compound & space group & case & functional & density of states within about 0.2 eV of the Fermi level [states/eV per atom] \\
\hline
TaNb₂C₃ & Immm & (010) slab, 4.4 Å thick film & r2SCAN & 0.364 \\
Ti2TaAl3 & Pmmm & (110) surface, 6.9 Å film & optB86b-vdW & 1.022 \\